Computed values

Within r2SCAN+rVV10, La6 Sb3 Se2 Te1 [C2/m] is found to have a states at Fermi level with spin-orbit coupling of 0.42 per eV per atom.